Calculations on a rhombohedral Ga4AlP2As3(11-20) slab [R3m, no. 160] (7.8 Å thick layer) with DFT-LDA yield a mean distance to the nearest neighbour of 2.365 Å, a distance between the film's outermost nuclei of 6.527 Å and a shortest distance between two atoms of 2.302 Å.
With PET-OMat-S (machine-learned potential), we obtain for a tetragonal NiCuAl2(110) slab [P4/mmm, no. 123] (10.2 Å thick layer) a surface energy of 1.26 J/m².